Benchmark for NpCr2Ge2 (I4/mmm)

Lattice constant a: calculated: GGA-PBEsol 3.886 Å | measured: 3.909 Å (ThCr2Si2 type)